Calculated properties

We ran PBEsol on Ag at the Σ11 (113)[1-10] STGB in bcc Mo (solute coverage of one atom per 0.99 nm²) (remark: only its sign in r2SCAN was checked against measurements) and found that its Rice-Wang embrittlement energy per solute atom, signed negative for embrittlers and positive for cohesion enhancers, solute not redistributed after cleavage is -0.80 eV.

When Zr substituted for Cu at the (211) twin boundary of θ-phase CuAl2 (solute coverage of one atom per 0.74 nm²) is calculated with PBEsol (remark: not checked against measurements; a lower, rearranged form isn't counted; may depend strongly on the coverage), the Rice-Wang strengthening energy per solute atom (positive = strengthening, negative = embrittling), solute in its most stable site on either fracture surface is -0.64 eV.